{"formula": "Zn3MnF8", "sg": "Cm", "xc": "r²SCAN+U", "rms displacement at 298 K (F, a) [Å]": 0.156, "rms displacement at 298 K (F, b) [Å]": 0.152, "rms displacement at 298 K (F, c) [Å]": 0.136}
{"formula": "rubidium cadmium bromide RbCdBr3", "sg": "Pnma", "case": "conduction electrons", "xc": "HSE06+SOC", "Seebeck coefficient at 900 K (doping 1e+18 per cm³) [μV/K]": -496, "Seebeck coefficient at 900 K (doping 1e+19 per cm³) [μV/K]": -300, "Seebeck coefficient at 900 K (doping 1e+20 per cm³) [μV/K]": -126}
{"formula": "TiSn3O8", "sg": "Immm", "xc": "r2SCAN meta-GGA", "remark": "without LO-TO splitting", "highest zone-center phonon [cm⁻¹]": 772}
{"formula": "ZnGaAlTe2Se2", "sg": "P1", "case": "conduction electrons", "xc": "HSE06+SOC", "Seebeck coefficient at 900 K (doping 1e+18 per cm³) [μV/K]": -622, "Seebeck coefficient at 900 K (doping 1e+19 per cm³) [μV/K]": -426, "Seebeck coefficient at 900 K (doping 1e+20 per cm³) [μV/K]": -244, "Seebeck coefficient at 900 K (doping 1e+21 per cm³) [μV/K]": -107}
{"formula": "ordered Mg0.25Hg0.75Te", "sg": "I-42m", "xc": "r²SCAN+rVV10", "energy above hull [meV/atom]": 13, "cohesive energy [eV/atom]": 2.12, "density [g/cm³]": 6.86, "formation energy with spin-orbit coupling [eV/atom]": -0.376}
{"formula": "Cu2ZnSnTe2Se2", "sg": "Fmm2", "case": "conduction electrons", "xc": "HSE06+SOC", "highest power factor over relaxation time (300 K) [×10¹⁰ W/(m K² s)]": 2.3, "highest power factor over relaxation time (600 K) [×10¹⁰ W/(m K² s)]": 7.2, "highest power factor over relaxation time (900 K) [×10¹⁰ W/(m K² s)]": 15}
{"formula": "CaSb2F12", "sg": "C2", "xc": "r2SCAN meta-GGA", "refractive indices for light polarised (at θ = 64° from z and φ = 0° from x)": 1.440, "refractive indices for light polarised (along b)": 1.440, "refractive indices for light polarised (at θ = 26° from z and φ = 180° from x)": 1.444}
{"formula": "ordered NiGe0.25Si0.75", "sg": "P21/m", "case": "at 600 K", "xc": "r2SCAN meta-GGA", "remark": "metallic, and in good metals electrons carry most of the heat; by PBEsol, their part is 74 W/(m K) at 300 K; the lattice part leaves out scattering by electrons, so may be too high", "lattice thermal conductivity [W/(m K)]": 3.9, "isotopically pure lattice thermal conductivity [W/(m K)]": 4.0, "lattice thermal conductivity in 100 nm grains [W/(m K)]": 3.1, "lattice thermal diffusivity [mm²/s]": 1.2, "isochoric heat capacity [MJ/(m³ K)]": 3.28, "heat capacity weighted anharmonic linewidth percent of frequency": 2.6}
{"formula": "PrB2C2", "sg": "P4/mbm", "xc": "r2SCAN meta-GGA", "resistivity at 300 K (a) [μΩ cm]": 15, "resistivity at 300 K (c) [μΩ cm]": 18}
{"formula": "barium strontium magnesium arsenide BaSrMgAs2", "sg": "Cmc21", "case": "conduction electrons", "xc": "HSE06+SOC", "highest power factor over relaxation time (300 K) [×10¹⁰ W/(m K² s)]": 3.9, "highest power factor over relaxation time (600 K) [×10¹⁰ W/(m K² s)]": 14, "highest power factor over relaxation time (900 K) [×10¹⁰ W/(m K² s)]": 27}
{"formula": "Na2UTeO7", "sg": "Ama2", "xc": "r2SCAN meta-GGA", "strongest infrared line [cm-1]": 665, "strongest infrared line's intensity [km/mol]": 1079, "total infrared intensity [km/mol]": 8229, "highest polar longitudinal frequency [cm-1]": 852}
{"formula": "Cu2ZrTeS2", "sg": "C2/m", "xc": "r²SCAN+SOC", "remark": "The undoped crystal's own electrons and holes change the coefficient by 10 μV/K or more up to 10¹⁹ per cm³ at 600 K and up to 10¹⁹ at 900 K, and the second set's often at heavier doping and lower temperature too. Those values hang on the gap, and on giving electrons and holes the same relaxation time. r2SCAN usually makes a gap too narrow. HSE06 gives these bands a gap of 0.65 eV", "undoped Seebeck coefficient (300 K) [μV/K]": 240, "undoped Seebeck coefficient (600 K) [μV/K]": 148, "undoped Seebeck coefficient (900 K) [μV/K]": 116}